[HSE06+D3] In2AlAsSe3 (Cm): calculated minimum direct energy gap = 1.50 eV, calculated band gap including spin-orbit coupling = 1.47 eV, theoretical density = 5.15 g/cc, formation energy with respect to competing phases = 36 meV per atom
[r2SCAN] yttrium germanide Y3Ge4 (Cmcm), (001) surface plane (remark: perhaps lowered by a distortion): surface energy σ = 0.92 J m-2
[r2SCAN] palladium tin silicide Pd5SnSi (P4/mmm), (101) surface plane: E_vac − E_F = 4.48 eV
[the study of doping limits (r2SCAN, against HSE06's band edges)] silver magnesium aluminum selenide AgMg2AlSe4 (I-42m): n-type Fermi-level pinning position below the conduction band edge = 0.79 eV, E_F − E_V at the p-type doping limit = 0.70 eV